Calculated properties

Q: What does DFT-LDA give for the anti-CdI2-type Ti<sub>2</sub>O(11-20) surface in P-3m1 (4.5 Å thick film)?
A: The WF is 3.52 eV.